| formula | symmetry | method | bulk modulus B [GPa] |
|---|---|---|---|
| Ta3ScO9 | Pnma | DFT-PBEsol | 147 |
| Ni5CoSi3 | I-4m2 | DFT (r2SCAN) | 190 |